* Ru in P6₃/mmc, cleavage through a sheet of Li on Ru sites in the (0001) plane, lithium sheet concentration 3.95/nm², equivalent to 1 in every 4 primitive planar cells, neutral supercell, to be split at an interlayer distance of 2.13 Å, Li in the still intact crystal: r2SCAN Bader charge of Li 0.84 e, shortest Li-Ru distance 2.646 Å, expansion normal to the sheet -0.06 Å
* CCHC(C)O(ads) → CCC(C)O(ads) + H(ads) on the Mo(110) surface: harmonic transition-state theory on optB88-vdW//rev-vdW-DF2 (remark: the same calculation in rev-vdW-DF2 missed its lab check on barriers) log10 of the forward rate constant in s⁻¹ (200 °C) 3.1, log10 of the forward rate constant in s⁻¹ (300 °C) 4.8, log10 of the forward rate constant in s⁻¹ (400 °C) 6.1, log10 of the backward rate constant in s⁻¹ (300 °C, per site at unit coverages) 5.0
* C in Fd-3m, Y on C's site: DD-RSH-CAM (remark: a charge may not be stable; not converged with the cell's size; this method missed its lab check) transition level above valence band (+2/+1) 0.28 eV, transition level below conduction band (+2/+1) 5.28 eV
* amorphous multicomponent oxide with In, Ga and Zn cations in a mole ratio of 5:1:3, O atom (neighbours Zn at 1.98 Å (which has 4 O), Zn at 1.99 Å (4 O), In at 2.24 Å (6 O), In at 2.38 Å (6 O)), pristine structure from quench run 1, 1 eV line broadening, absolute energy scale set by the measured peak of ZnO: r²SCAN with a full core hole (remark: not checked against measurements; a learned potential made the glass) peak cross-section of the O K-edge absorption (1st of 4 peaks) 0.92 Mb, peak cross-section of the O K-edge absorption (2nd of 4 peaks) 0.90 Mb, peak cross-section of the O K-edge absorption (3rd of 4 peaks) 0.85 Mb, peak cross-section of the O K-edge absorption (4th of 4 peaks) 0.40 Mb
* GaN, V_{N}–Zn_{Ga} pair, charge state +2: r2SCAN Bader charge of N (mean over 2 atoms 3.9 Å from the defect's centre) -1.60 e, Bader charge of N (mean over 2 atoms 4.2 Å from the defect's centre) -1.59 e
* gas-phase dissociative ionization e⁻ + cyclopentanone → C5H7O⁺ (SMILES O=C1[CH]CCC1) (rearranged) + H + 2 e⁻: PBE0-D3(BJ)//ωB97X-D3(BJ) thermochemical threshold energy at 0 K 11.46 eV
* initially clean Cu(100) after adsorption of 1.0 H atoms per nm², removal of one surface atom as Cu(g), lateral cell area of 1.01 nm²: rev-vdW-DF2//r²SCAN+rVV10 (remark: not checked against measurements; an upper bound) removal energy (at the easiest site found, with any ligands taken from the surface) 4.01 eV
* MgO, N_{O}, under the most favourable growth conditions for the dopant, Δμ_N = -1.03 eV and Δμ_O = -5.1 eV relative to the elemental phases: r²SCAN with HSE06 band edges (remark: not checked against measurements) formation energy with Fermi level at valence band top (charge +2) 0.38 eV, formation energy with Fermi level at valence band top (charge +1) 0.75 eV, formation energy with Fermi level at valence band top (charge 0) 1.99 eV, formation energy with Fermi level at valence band top (charge -1) 4.62 eV, formation energy with Fermi level in mid gap 1.35 eV
* the gas-phase dissociation GeF(OH) → Ge(OH) + F: r²SCAN-D4//ωB97X-D3(BJ) (remark: not checked against measurements) bond dissociation energy at 0 K 5.66 eV
* zinc-blende SiGe, Cᵢ, an ordered alloy, charge 0, C2v symmetry, local vibrational mode: the 2nd highest of 3, mainly a stretch of Ge-C: HSE06 at r²SCAN's lattice harmonic wavenumber (64-site cell, one k-point) 791 cm-1
* InGaZnO₄ with an amorphous structure, Ga atom (neighbours O at 1.79, 1.83, 1.83 and 1.89 Å; nearest metal Ga at 3.08 Å; 3.79 Å from the defect) at interstitial H (charge +1; as a hydroxyl; nearest metals Ga at 2.4 Å, Zn at 2.5 Å, In at 2.7 Å, Ga at 2.8 Å and In at 3.1 Å): LAK ΔSCF on r²SCAN geometries (remark: not checked against measurements; a learned potential made the glass; without the cell's charged background, about 0.2 eV higher per unit of positive charge) core-level Ga 2p binding-energy shift (relative to its element's mean in the defect-free film) 0.24 eV
* the gas-phase dissociative electron attachment e⁻ + Sn(hmds) → Sn⁻ + hmds, hmds: bis(trimethylsilyl)amido: B2GP-PLYP-D3(BJ)//ωB97X-D3(BJ) (remark: not checked against measurements) thermochemical threshold energy at 0 K 2.32 eV